Simulation summary

compound & space group & system & method & remark & total energy with respect to the Pm configuration with 25% unlike-atom pairs [meV/atom] \\
\hline
monoclinic S5 Se3 W4 & Pm, #6 & Pm-type order, 18% pairs of dissimilar atoms & DFT (LDA) & doubtful: it includes the strain energy of another functional's geometry & 3.305 \\